DFT results

formula; symmetry; system; theory; result
cubic antiperovskite Ca3GeO; Pm-3m; -; BEEF-vdW; bulk modulus B 54 GPa
TiAl₂PbO₆; #15; neutral vacant Ti site (Va(Ti)), periodic cell with 40 atoms; B3LYP; "calculated widest gap in the density of states around EF 2.010 eV; calculated E_gap (HOMO-LUMO) 1.829 eV"
Al₅Rh₄Ta; #123; Ge incorporated on the Al sublattice (Ge(Al)) (site 1 of 3), 1 out of 20; MS-B86bl; density of states within about 0.4 eV of the Fermi energy 0.358 states/eV per atom
ZnHf₂C; #166; -; MS-B86bl; "density of states within about 0.2 eV of the Fermi energy 0.424 states/eV per atom; average electron speed at the Fermi level 4.298 10⁵ m/s"